* In2AgSb [Amm2]: OFR2 mean Fermi velocity 5.804 10⁵ m/s
* Be1 Hg3 Te4 [I-42m]: PBE0 calculated smallest direct gap 1.389 eV